Calculations on Ti (Fm-3m, No. 225) (spin-unpolarized) with r2SCAN yield a ΔH$_{f}$ of 0.09 eV atom⁻¹.

Calculations on Li$_{2}$MgAl$_{5}$ (I4/mmm, No. 139) with r2SCAN yield a spin polarization of the current (negative for minority spin) of 0.00 %, a min. plasma freq. over all directions of 7.36 eV, an ω$_{p}$ (maximum over directions) of 7.99 eV, a resistivity–MFP product of 9.2 10⁻¹⁶ Ω m², a minimum ρλ over the transport axes of 8.8 10⁻¹⁶ Ω m² and a ρ$_{0λ}$ along the worst transport axis of 10.1 10⁻¹⁶ Ω m².

With r2SCAN, we obtain for Fe2Co3Si (P-3m1) a D$_{calc}$ of 7.88 g/cm3, an E$_{hull}$ (compound itself excluded from the hull) of 7 meV atom⁻¹, an E$_{coh}$ of 5.04 eV atom⁻¹ and a Fermi-level density of states of 0.23 per eV per atom.

With r2SCAN, we obtain for V64PtSi31C32 (P-6m2) a D$_{calc}$ of 5.45 g/cm3, an E$_{hull}$ (compound itself excluded from the hull) of 47 meV atom⁻¹, an E$_{coh}$ of 6.00 eV atom⁻¹ and a Fermi-level density of states of 0.51 per eV per atom.

Calculations on Cu$_{3}$InTe$_{4}$ (I-42m, No. 121) with r²SCAN+rVV10 yield a D$_{calc}$ of 6.27 g/cm3, an E$_{hull}$ (compound itself excluded from the hull) of 7 meV atom⁻¹, an E$_{coh}$ of 3.31 eV atom⁻¹ and a Fermi-level density of states of 0.60 per eV per atom.

With r2SCAN, we obtain for CaAlSiH (P3m1, No. 156) a ΔH$_{f}$ of -0.47 eV atom⁻¹.

Calculations on MnCo$_{2}$In$_{8}$ (Cmmm, No. 65) with r²SCAN, for its lowest face yield a γ$_{s}$ of 0.77 J/m2 and a Φ of 3.82 eV.

With the study of doping limits (r²SCAN, against HSE06's band edges), we obtain for La$_{3}$CuSiS$_{7}$ (P6$_{3}$, No. 173) a p-type pinning energy relative to the VBM of -0.01 eV and an n-type doping limit below the CBM of 0.374 eV.

Calculations on a (021) slab of YZr$_{3}$N$_{4}$ (Cmmm, No. 65) with RPBE (remark: on (021), O next to Y, H to N) yield a RPBE dissociative adsorption energy of H$_{2}$O (adjacent fragments) of -0.78 eV.

Calculations on a (11-1) slab of ordered Ga$_{0.75}$Al$_{0.25}$N (Cm, No. 8) with r2SCAN yield a surface energy per unit area of 2.01 J/m2.

With PBEsol, we obtain for ZrMoN (P4/nmm, No. 129) (compare: mixture) a V$_{0}$ (PBEsol) of 13.17 A^3/atom and an E$_{form}$ at the PBEsol level of -1.263 eV atom⁻¹.

With r²SCAN+rVV10, we obtain for a (211) slab of sillenite-type Bi$_{12}$GaO$_{20}$ a surface energy per unit area of 0.66 J/m2.